DFT results

Q: What does r²SCAN+rVV10 give for PbMo3Te3(001) [No. 74]?
A: The surface formation energy is 0.20 J m-2.

Q: What does r²SCAN+U give for Bi3Fe2GaO9(010) [No. 9] (remark: perhaps lowered by a distortion)?
A: The surface formation energy is 1.05 J m-2.

Task: estimate the r²SCAN+U result for Ba2NiTeO6(01-12) [No. 166].
Answer: surface formation energy 0.82 J m-2

Task: estimate the r²SCAN+rVV10 result for the (013) surface of Pa3C [Immm].
Answer: surface formation energy 1.78 J m-2

Task: estimate the r²SCAN+rVV10 result for chalcopyrite MgSiP2(102).
Answer: surface formation energy 1.03 J m-2

Task: estimate the r²SCAN+rVV10 result for LiMg2SbP(10-2) [No. 4] (remark: perhaps lowered by a distortion).
Answer: surface formation energy 0.63 J m-2

Q: What does r²SCAN+rVV10 give for the (111) surface of Ba2AuP [Fm-3m]?
A: The surface formation energy is 0.67 J m-2.

Task: estimate the r²SCAN result for NaMoO2(02-1) [No. 2].
Answer: surface formation energy 1.35 J m-2

Q: What does r²SCAN give for MgAuZn2(110) [No. 216]?
A: The surface formation energy is 0.74 J m-2.

Q: What does r²SCAN give for the (102) surface of LaAcAl2O6 [P4/mmm]?
A: The surface formation energy is 1.77 J m-2.

Q: What does r²SCAN give for the (110) surface of Ga4SiTe4 [I-4]?
A: The surface formation energy is 0.36 J m-2.

Task: estimate the r²SCAN result for TiPdPb(210) [No. 216].
Answer: surface formation energy 1.39 J m-2

Task: estimate the r²SCAN+rVV10 result for the (100) surface of CsDySb2Te5 [Pnma].
Answer: surface formation energy 0.37 J m-2

Q: What does r²SCAN+rVV10 give for the (021) surface of Rb2CdGeTe4 [Fddd]?
A: The surface formation energy is 0.25 J m-2.

Q: What does r²SCAN give for the (20-21) surface of CuAu2TaTe4 [P31] (remark: may be polar)?
A: The surface formation energy is 0.42 J m-2.

Task: estimate the r²SCAN result for GaSiSb(112) [No. 92].
Answer: surface formation energy 0.76 J m-2

Task: estimate the r²SCAN result for the (001) surface of BaPbS3 [Pnma] (remark: perhaps lowered by a distortion).
Answer: surface formation energy 0.20 J m-2

Q: What does r²SCAN+rVV10 give for InSnSiAs(11-20) [No. 160]?
A: The surface formation energy is 0.91 J m-2.

Q: What does r²SCAN give for InGeAsS(11-20) [No. 160]?
A: The surface formation energy is 0.92 J m-2.

Task: estimate the r²SCAN result for HBO2(010) [No. 33].
Answer: surface formation energy 0.15 J m-2

Q: What does r²SCAN give for Nb2O3F3(01-15) [No. 166]?
A: The surface formation energy is 0.80 J m-2.

Task: estimate the r²SCAN result for the (312) surface of Nb6PtAl [Pm-3].
Answer: surface formation energy 2.42 J m-2

Task: estimate the r²SCAN+rVV10 result for CdGa2SnP4(110) [No. 111].
Answer: surface formation energy 0.89 J m-2

Q: What does r²SCAN give for FeN(10-10) [No. 186]?
A: The surface formation energy is 1.57 J m-2.